When Cu₂In₂Sb (space group C2/m) is calculated with HSE06, the average DOS within approximately ±0.4 eV of the Fermi level is 0.319 states/eV per atom.
We ran WC on MoWPt2Pd2 (space group Pmm2) and found that its average DOS within approximately ±0.4 eV of the Fermi level is 0.577 states/eV per atom.